First-principles data

## cesium magnesium bromide (Cs3MgBr5) (I4/mcm, no. 140)
SevenNet-0 (machine-learned potential) results
B0: 8 GPa

## Ta4ZrN5 (P-6m2)
PET-OMat-S (machine-learned potential) results
B0: 308 GPa